First-principles data

| compound | symmetry | theory | volume per atom [Å^3/atom] |
|---|---|---|---|
| Mo1 Re1 Se4 | P$\bar{6}$m2 | rev-vdW-DF2 | 20.3 |
| Hf1 O4 Sn1 | C2/m | MACE-MPA-0 (machine-learned potential) | 14.1 |